MoF3/MoSi2(110) (tetragonal phase, Mo/Si-terminated); rev-vdW-DF2; shortest bond from adsorbate Mo to surface Si: 2.38 Å; shortest bond from adsorbate Mo to surface Mo: 2.94 Å; shortest bond from adsorbate F to surface Mo: 2.15 Å; longest Mo-F bond length within the adsorbate: 2.04 Å
amorphous InGaZnO4 of low density (4.75 g/cm³), Ga atom (bonded to 4 O at 1.83 to 1.89 Å), defect-free, quenched sample 4; DFT (r2SCAN) (remark: such values missed their lab check; a learned potential made the glass); quadrupole coupling C_Q of ⁷¹Ga: 15.0 MHz; field-gradient asymmetry η: 0.55